{"formula": "Nb4AlC3 MAX phase", "case": "dilute limit of Ta doping", "xc": "r2SCAN", "remark": "it replaces Nb; with a chemical potential of -0.44 eV for the replaced atom", "impurity solution energy relative to its pure element [eV]": -0.56}
{"formula": "TiP-type ZrP", "case": "dilute limit of Sn doping", "xc": "r2SCAN", "remark": "it replaces P; with a chemical potential of -2.41 eV for the replaced atom", "impurity solution energy relative to its pure element [eV]": 0.06}
{"formula": "ordered Sn0.125Ge0.875", "sg": "P-43m, no. 215", "case": "dilute limit of As doping", "xc": "r2SCAN", "remark": "it replaces Sn; with a chemical potential of 0.0 eV for the replaced atom", "impurity solution energy relative to its pure element [eV]": 0.26}
{"formula": "Y2RhSi2", "sg": "C2/m, no. 12", "case": "dilute limit of P doping", "xc": "r2SCAN", "remark": "it replaces Si; with a chemical potential of -1.41 eV for the replaced atom", "impurity solution energy relative to its pure element [eV]": -2.38}